| formula | space group | system | functional | surface energy [J/m²] |
|---|---|---|---|---|
| SrMnF6 | R-3m | (11-20) surface, 3.6 Å film | r²SCAN+rVV10 | 0.41 |